| compound | symmetry | method | volume per atom [Å3/atom] |
|---|---|---|---|
| Y4Cu2ZnGa | R-3m | HSE06 | 22.3 |
| HfCuSi | P63/mmc | r2SCAN | 15.2 |
| Ca3Ag2Sn2Sb4 | P-3m1 | rev-vdW-DF2 | 29.1 |
| HfNb2P | Cmcm | r2SCAN | 17.4 |